Simulation summary

## V2Ga5 (P4/mbm)
r2SCAN results
Bader volume averaged over V sites: 11.4 Å^3
Bader volume averaged over Ga sites: 17.1 Å^3

## KAg₂FeV₂O₈ (#147)
r²SCAN+U results
Bader volume averaged over K sites: 19.0 Å^3
Bader volume averaged over Ag sites: 18.5 Å^3
Bader volume averaged over Fe sites: 7.5 Å^3
Bader volume averaged over V sites: 7.3 Å^3
Bader volume averaged over O sites: 13.9 Å^3

## CaScBi (#129)
r²SCAN+rVV10 results
Bader volume averaged over Ca sites: 15.9 Å^3
Bader volume averaged over Sc sites: 18.9 Å^3
Bader volume averaged over Bi sites: 50.3 Å^3

## 6H-B Ba₃NiSb₂O₉
r²SCAN+U results
Bader volume averaged over Ba sites: 21.9 Å^3
Bader volume averaged over Ni sites: 8.7 Å^3
Bader volume averaged over Sb sites: 8.8 Å^3
Bader volume averaged over O sites: 13.0 Å^3

## Ba2HfP2N6 (R-3m)
r2SCAN results
Bader volume averaged over Ba sites: 23.0 Å^3
Bader volume averaged over Hf sites: 10.5 Å^3
Bader volume averaged over P sites: 5.8 Å^3
Bader volume averaged over N sites: 16.2 Å^3

## FeCoIrGa (#216)
r2SCAN results
Bader volume averaged over Fe sites: 10.0 Å^3
Bader volume averaged over Co sites: 11.3 Å^3
Bader volume averaged over Ir sites: 19.1 Å^3
Bader volume averaged over Ga sites: 10.8 Å^3

## LaPdScS₃ (#11)
r2SCAN results
Bader volume averaged over La sites: 20.4 Å^3
Bader volume averaged over Pd sites: 17.8 Å^3
Bader volume averaged over Sc sites: 10.2 Å^3
Bader volume averaged over S sites: 24.4 Å^3

## HfCoNiCu (#47)
r2SCAN results
Bader volume averaged over Hf sites: 12.2 Å^3
Bader volume averaged over Co sites: 13.2 Å^3
Bader volume averaged over Ni sites: 13.2 Å^3
Bader volume averaged over Cu sites: 12.7 Å^3